DFT results

crystal & symmetry & case & method & remark & result \\
\hline
baddeleyite-type HfO$_{2}$ & - & Sc on the Hf site paired with Zr on the Hf site, charge 0, spin 1/2, about C1 symmetry, nucleus: O with 2 Hf at 2.02 to 2.11 Å and 1 Sc at 2.06 Å, 2.77 Å from the atom with the most spin & PBEsol on HSE06 geometries & - & ¹⁷O hyperfine coupling (A$_{xx}$ + A$_{yy}$ + A$_{zz}$)/3 -5.35 MHz; ¹⁷O dipolar hyperfine coupling T (A∥ = a$_{iso}$ + 2T) -10.3 MHz; oxygen-17 quadrupole coupling constant (QCC) 0.97 MHz; ∫(ρ↑ − ρ↓) dV over the atom's Voronoi cell 0.066 electrons \\
rock-salt MgO & - & Hf on the Mg site, charge 0, spin 1, about C2h symmetry, nucleus: O with 5 Mg at 2.04 to 2.13 Å and 1 Hf at 2.19 Å, 2.19 Å from the atom with the most spin, mean of 2 alike & hybrid DFT (HSE06) & - & ¹⁷O hyperfine coupling (A$_{xx}$ + A$_{yy}$ + A$_{zz}$)/3 -8.54 MHz; ¹⁷O dipolar hyperfine coupling T (A∥ = a$_{iso}$ + 2T) -3.38 MHz; oxygen-17 quadrupole coupling constant (QCC) -0.94 MHz; nuclear quadrupole coupling asymmetry η 0.88; ∫(ρ↑ − ρ↓) dV over the atom's Voronoi cell 0.076 electrons; net s-electron spin within the atom's projector augmented-wave sphere 0.002 electrons \\
cubic Y$_{2}$O$_{3}$ & Ia-3, cubic & Fe on the Y site, charge +1, spin 2, on the Y site with 6 O at a mean 2.28 Å, about Ci symmetry, nucleus: O with 1 Fe at 1.94 Å and 3 Y at 2.39 to 2.42 Å, 1.94 Å from the atom with the most spin, mean of 2 alike & PBEsol on HSE06 geometries & - & ¹⁷O hyperfine coupling (A$_{xx}$ + A$_{yy}$ + A$_{zz}$)/3 -3.39 MHz; ¹⁷O dipolar hyperfine coupling T (A∥ = a$_{iso}$ + 2T) 2.72 MHz; oxygen-17 quadrupole coupling constant (QCC) -4.38 MHz; ∫(ρ↑ − ρ↓) dV over the atom's Voronoi cell 0.088 electrons \\
θ-Al2O3 & C2/m & N on O's site next to a vacancy of Al, charge +1, spin 1/2, on the Al site with 4 O at a mean 1.77 Å and the O site with 3 Al at a mean 1.83 Å, about C1 symmetry, nucleus: O with 1 N at 1.20 Å and 2 Al at 2.00 to 2.07 Å, 1.2 Å from the atom with the most spin & r2SCAN on HSE06 geometries & in a test radical the isotropic part was over 25% off the all-electron value & ¹⁷O hyperfine coupling (A$_{xx}$ + A$_{yy}$ + A$_{zz}$)/3 -17.3 MHz; ¹⁷O dipolar hyperfine coupling T (A∥ = a$_{iso}$ + 2T) -31.4 MHz \\
hexagonal La$_{2}$O$_{3}$ & P-3m1, trigonal & Fe on the La site, charge 0, spin 5/2, about C3v symmetry, nucleus: O with 1 Fe at 1.90 Å and 3 La at 2.51 to 2.59 Å, 1.9 Å from the atom with the most spin, mean of 3 alike & hybrid DFT (HSE06) & - & ¹⁷O hyperfine coupling (A$_{xx}$ + A$_{yy}$ + A$_{zz}$)/3 -9.61 MHz; ¹⁷O dipolar hyperfine coupling T (A∥ = a$_{iso}$ + 2T) -1.23 MHz; oxygen-17 quadrupole coupling constant (QCC) -1.70 MHz; nuclear quadrupole coupling asymmetry η 0.46; ∫(ρ↑ − ρ↓) dV over the atom's Voronoi cell 0.189 electrons; net s-electron spin within the atom's projector augmented-wave sphere 0.006 electrons \\
monoclinic ZrO$_{2}$ & - & Cl on the O site paired with Ta on the Zr site, charge 0, spin 1, on the O site with 3 Zr at a mean 2.09 Å, about C1 symmetry, nucleus: O with 1 Ta at 2.10 Å and 3 Zr at 2.14 to 2.27 Å, 2.1 Å from the atom with the most spin & r2SCAN on HSE06 geometries & in a test radical the isotropic part was over 25% off the all-electron value & ¹⁷O hyperfine coupling (A$_{xx}$ + A$_{yy}$ + A$_{zz}$)/3 -2.94 MHz; ¹⁷O dipolar hyperfine coupling T (A∥ = a$_{iso}$ + 2T) -3.12 MHz \\
rutile GeO$_{2}$ & P4$_{2}$/mnm, tetragonal & Os on the Ge site, charge 0, spin 1, about D2h symmetry, nucleus: O with 2 Ge at 1.86 to 1.89 Å and 1 Os at 1.97 Å, 1.97 Å from the atom with the most spin, mean of 4 alike & r2SCAN on HSE06 geometries & in a test radical the isotropic part was over 25% off the all-electron value & ¹⁷O hyperfine coupling (A$_{xx}$ + A$_{yy}$ + A$_{zz}$)/3 -5.84 MHz; ¹⁷O dipolar hyperfine coupling T (A∥ = a$_{iso}$ + 2T) -7.04 MHz \\
α-quartz SiO$_{2}$ & - & Mg on the Si site paired with the K interstitial, charge 0, spin 1/2, about C1 symmetry, nucleus: O with 2 Si at 1.64 to 1.66 Å and 1 K at 2.77 Å, 5.01 Å from the atom with the most spin & DD-PBE0 on HSE06 geometries & HSE06, which gave the structure, may spread the hole too far & ¹⁷O hyperfine coupling (A$_{xx}$ + A$_{yy}$ + A$_{zz}$)/3 -5.71 MHz; ¹⁷O dipolar hyperfine coupling T (A∥ = a$_{iso}$ + 2T) -1.30 MHz; oxygen-17 quadrupole coupling constant (QCC) -5.72 MHz; ∫(ρ↑ − ρ↓) dV over the atom's Voronoi cell 0.006 electrons \\